Calculated properties

Compound  Space group  System  Method  Mean atomic volume [Å^3/atom]
TiNb3O8  Immm  -1% biaxial strain in the (001) plane  PBEsol  11.2
Ir₃Ru₄  P3m1  -0.75% strain applied along the [112̄0] axis  CHGNet 0.3.0 (machine-learned potential)  14.2